Computed values

crystal & system & method & remark & ΔE$_B$(Si 2p) relative to the mean E$_B$ inside the 4H-SiC without the defect [eV] \\
\hline
nitrided SiO$_2$ film on the polar 4H-SiC surfaces & Si atom (bonded to 4 O at 1.56 to 1.83 Å; 2.9 Å from the defect's centre; 3.4 Å into the amorphous SiO2 from the interface at the C face (000-1) of 4H-SiC) at an O vacancy (charge +2; 4.3 Å into the amorphous SiO2 from the interface at the C face (000-1) of 4H-SiC) in a stack & HSE06 ΔSCF & atoms' shifts narrowly missed their lab check; one small model of the interface; atoms move off their sites; the frozen core made Si's shifts 12% too large in test molecules; includes this model's interface dipole & 4.89 \\